Computed values

PBE run on ordered AlSe0.5S0.5, nanosheet finished: computed direct band gap = 2.674 eV
HSE03 run on monoclinic GeSi2O6 in C2, +1.6% strain applied along the [100] axis finished: computed direct band gap = 6.527 eV
PBE run on orthorhombic Pb2SbVO6 in Amm2, (100)-plane biaxial strain: +2.25% finished: cell volume per atom = 20.1 A^3/atom
r2SCAN+D3(BJ) run on cubic KCsTeCl6 in F-43m finished: directional harmonic mean hole mass ⟨1/mh*⟩⁻¹ = 2.323 m_e
PBE+U run on NaMnNbO4 in P4322 finished: cell volume per atom = 13.2 A^3/atom
LDA run on α-Ti3C2Al finished: cell volume per atom = 12.1 A^3/atom
PBE run on tetragonal ordered MnSe0.5Te0.5 in P-4m2 (remark: not the ground state) finished: cell volume per atom = 29.4 A^3/atom
LDA run on cubic HgSO4 in F-43m finished: formation energy per atom = -1.04 eV per atom [measured: HgSO4 (Pmn21): formation enthalpy -704.17 kJ/mol (298 K)]
PBE run on cubic SnAgNi2 in Fm-3m, using the Ni2MnSn cell parameters finished: average DOS within approximately ±0.2 eV of the Fermi level = 0.530 states/eV per atom, average Fermi velocity = 6.546 10⁵ m/s, largest on-site spin moment = 0.000 μB, direction-averaged Drude plasma frequency = 6.759 eV, orientation-averaged ρλ product = 7.377 10⁻¹⁶ Ω m²
PBEsol run on trigonal PbSi11 in P3m1 finished: cell volume per atom = 21.3 A^3/atom
MACE-MPA-0 (machine-learned potential) run on cubic NbP in Fm-3m finished: shear modulus (VRH average) = 77.17 GPa, Hill-averaged Young's modulus = 195.1 GPa, elastic tensor component C11 = 374.0 GPa, elastic tensor component C12 = 19.57 GPa, elastic tensor component C44 = 40.81 GPa, Voigt-Reuss-Hill Poisson ratio ν_VRH = 0.264
HSE06@PBE run on trigonal ordered Cs0.5Li0.5I in P-3m1 finished: computed energy gap = 4.38 eV